Simulation summary

CoAgSn4 (No. 123)
functional: PBEsol
remark: without LO-TO splitting
top zone-centre optical mode: 174 cm⁻¹

Sn2SSe (I41/amd), at 2 GPa
functional: r²SCAN
remark: without LO-TO splitting
top zone-centre optical mode: 170 cm⁻¹

TiNbMoGe (No. 99)
functional: HSE06
remark: without LO-TO splitting
top zone-centre optical mode: 280 cm⁻¹

AgCuCdSiSe4 (No. 82)
functional: r²SCAN
remark: without LO-TO splitting
top zone-centre optical mode: 400 cm⁻¹

AlRhH6 (R-3m)
functional: PBEsol
remark: without LO-TO splitting
top zone-centre optical mode: 1962 cm⁻¹

BaAuIn3 (No. 107), biaxial ε_∥ = +2%, (110) plane
functional: r²SCAN
remark: without LO-TO splitting
top zone-centre optical mode: 138 cm⁻¹

AlB4P3As2 (No. 160), pressurized to 6 GPa
functional: GFN1-xTB (tight binding)
remark: without LO-TO splitting
top zone-centre optical mode: 753 cm⁻¹

Sc4Ru (I4/m)
functional: PBEsol
remark: without LO-TO splitting
top zone-centre optical mode: 265 cm⁻¹

MoAs2 (No. 12)
functional: PBEsol
remark: without LO-TO splitting
top zone-centre optical mode: 307 cm⁻¹

Hg3Zn3Se4Te2 (No. 8), pressurized to 1 GPa
functional: PBEsol
remark: without LO-TO splitting
top zone-centre optical mode: 215 cm⁻¹

beta1-Cu3Al, uniaxial [001] strain of +2%, laterally clamped
functional: LDA
remark: without LO-TO splitting
top zone-centre optical mode: 290 cm⁻¹

CdAlSiN3 (No. 4), biaxial ε_∥ = -3%, (100) plane
functional: r²SCAN
remark: without LO-TO splitting
top zone-centre optical mode: 946 cm⁻¹